PBEsol run on ZrN [P63/mmc] finished: formation energy = -1.92 eV per atom; vs measured: ZrN (Fm-3m): formation enthalpy -87 kcal/mol, or -1.89 eV/atom (298 K)
r2SCAN run on CdScAu2Si2 [P-6m2] finished: formation energy = -0.45 eV per atom
r2SCAN+SOC run on LiLuZn [P-62m] finished: formation energy = -0.17 eV per atom
r2SCAN run on Co3NiSi4 [R3] finished: formation energy = -0.48 eV per atom
PBEsol run on K2HgSe2 [I4/mmm] finished: formation energy = -0.82 eV per atom
HSE06 run on CsZnInBr2Cl4 [C2] finished: formation energy = -1.41 eV per atom
r2SCAN run on GaIn4As4N [Imm2] finished: formation energy = -0.20 eV per atom
vdW-DF2 run on cadmium silicon arsenide [P-4m2] finished: formation energy = 0.00 eV per atom; vs measured: CdSiAs2 (I-42d): formation enthalpy -74.5 kJ/mol
LDA run on Sc3AlO [P6_3/mmc] finished: formation energy = -1.63 eV per atom
MACE-MPA-0 (machine-learned potential) run on RhCu2Zn3 [P4/mmm] finished: formation energy = -0.21 eV per atom
r2SCAN+D3(BJ)-ATM run on Y3Ir2Cu [P4/mmm] finished: formation energy = -0.69 eV per atom
MACE-MPA-0 (machine-learned potential) run on ordered Zn0.25Cd0.75O2 [R-3] finished: formation energy = -0.74 eV per atom